Within r²SCAN, TaNb₇As₃P₅ (space group No. 5) is found to have a lattice constant a of 10.68 Å, a lattice constant b of 11.57 Å and a lattice constant c of 4.785 Å. Within MACE-MPA-0 (machine-learned potential), a (112̄0)-oriented TaNbN surface (space group No. 164) (9.3 Å thick) is found to have a surface energy of 2.34 J/m2. A substitutional palladium impurity at the cobalt site in ScZrRuCo (space group No. 216) (site fraction 1/8) was studied in r²SCAN+rVV10, where its density of states within about 0.4 eV of the Fermi level equals 0.393 states/eV per atom, its spin polarisation near the Fermi level equals 19.48 %, its net spin moment of the cell equals 4.057 μB and its largest spin moment on one atom equals 1.332 μB. Zr₆IrBiSb (space group No. 174) was studied in LDA, where its theoretical band gap equals 0.00 eV.